[ωB97M-V//ωB97X-D3(BJ)] the gas-phase dissociation Ti(SiH3)4⁻ → Ti(SiH3)3⁻ + SiH3 (remark: not checked against measurements; unsure, as CCSD(T) disagrees): D(0 K) = 1.96 eV
[ωB97M-V//ωB97X-D3(BJ)] the gas-phase dissociation Pt(CO)2(PF3)⁺ → Pt(CO)2⁺ + PF3 (remark: not checked against measurements; far from the other functionals): D(0 K) = 1.44 eV
[ωB97M-V//ωB97X-D3(BJ)] gas-phase dissociation ClNO2⁺ (in loosely held pieces) → ClNO⁺ (as loosely held pieces) + O (remark: not checked against measurements): D(0 K) = 2.68 eV
[ωB97M-V//ωB97X-D3(BJ)] the gas-phase dissociation PtH⁺ → Pt + H⁺ (remark: not checked against measurements; includes a large, rough spin-orbit shift; spin-contaminated; a ground state's spin is unsure; the ion may have a lower form): D(0 K) = 7.57 eV
[ωB97M-V//ωB97X-D3(BJ)] gas-phase dissociation SiMe3(NC4H8)⁺ → SiMe3 + NC4H8⁺ (rearranged), ligand: pyrrolidino (remark: not checked against measurements): D(0 K) = 2.05 eV
[ωB97M-V//ωB97X-D3(BJ)] rearranged SrI2⁺ → SrI⁺ + I (gas phase) (remark: not checked against measurements): D(0 K) = 1.02 eV
[ωB97M-V//ωB97X-D3(BJ)] In(OH)2⁻ formation by gas-phase elimination of atomic Cl from InCl(OH)2⁻ (remark: not checked against measurements): D(0 K) = 3.10 eV
[ωB97M-V//ωB97X-D3(BJ)] F⁻ + HfF3(C2H4) dissociation channel of isolated HfF4(C2H4)⁻ (remark: not checked against measurements): D(0 K) = 3.96 eV
[ωB97M-V//ωB97X-D3(BJ)] the gas-phase dissociation AlEtCl2⁺ → AlCl2⁺ + C2H5 (remark: not checked against measurements): D(0 K) = 1.62 eV
[ωB97M-V//ωB97X-D3(BJ)] Br⁻ + MoBr dissociation channel of isolated MoBr2⁻ (remark: not checked against measurements): D(0 K) = 2.58 eV
[ωB97M-V//ωB97X-D3(BJ)] RuHF2⁻ formation by gas-phase elimination of atomic F from RuHF3⁻ (remark: not checked against measurements): D(0 K) = 4.32 eV
[ωB97M-V//ωB97X-D3(BJ)] Ba⁺ + Cl dissociation channel of isolated BaCl⁺ (remark: not checked against measurements): D(0 K) = 4.93 eV
[ωB97M-V//ωB97X-D3(BJ)] F⁻ + SFCl dissociation channel of isolated SF2Cl⁻ (remark: not checked against measurements): D(0 K) = 2.25 eV
[ωB97M-V//ωB97X-D3(BJ)] Ni(CO)⁺ formation via neutral loss of CO from Ni(CO)2⁺ in the gas phase (remark: not checked against measurements; unsure, as CCSD(T) disagrees; the double hybrid and the other functionals disagree): D(0 K) = 1.59 eV
[ωB97M-V//ωB97X-D3(BJ)] gas-phase dissociation HfCp⁻ → Hf + Cp⁻ (remark: not checked against measurements; an atom's spin-orbit lowering may be too small; more diffuse functions might bind the anion more): D(0 K) = 2.65 eV
[ωB97M-V//ωB97X-D3(BJ)] the gas-phase dissociation HfCl4(CO)⁺ → HfCl4 + CO⁺ (remark: not checked against measurements): D(0 K) = 3.82 eV
[ωB97M-V//ωB97X-D3(BJ)] the gas-phase dissociation InMe2(NMe3)⁺ → InMe(NMe3) + CH3⁺ (remark: not checked against measurements): D(0 K) = 6.16 eV
[ωB97M-V//ωB97X-D3(BJ)] gas-phase dissociation CF3CH=CHCF3⁺ → CF3CHCCF3⁺ + H, parent molecule: (E)-1,1,1,4,4,4-hexafluoro-2-butene (remark: not checked against measurements): D(0 K) = 3.16 eV
[ωB97M-V//ωB97X-D3(BJ)] gas-phase dissociation SnCl(OEt)⁺ → SnCl⁺ + OEt (remark: not checked against measurements; a structure keeps a stray imaginary mode): D(0 K) = 1.36 eV
[ωB97M-V//ωB97X-D3(BJ)] reaction ZnClBr⁺(g) → ZnCl(g) + Br⁺(g) (remark: not checked against measurements): D(0 K) = 4.62 eV
[ωB97M-V//ωB97X-D3(BJ)] gas-phase dissociation ZnMe(CH2Ph)⁺ → Zn(CH2Ph) + CH3⁺ (remark: not checked against measurements): D(0 K) = 5.24 eV
[ωB97M-V//ωB97X-D3(BJ)] gas-phase dissociation RhCp(C2H4)(CO)⁻ → RhCp(CO)⁻ + C2H4 (remark: not checked against measurements): D(0 K) = 0.58 eV
[ωB97M-V//ωB97X-D3(BJ)] the gas-phase dissociation GeOI⁻ → GeI⁻ + O (remark: not checked against measurements): D(0 K) = 6.19 eV
[ωB97M-V//ωB97X-D3(BJ)] gas-phase dissociation Zn(CH2Ph)Cl⁻ → ZnCl + CH2Ph⁻ (remark: not checked against measurements): D(0 K) = 2.30 eV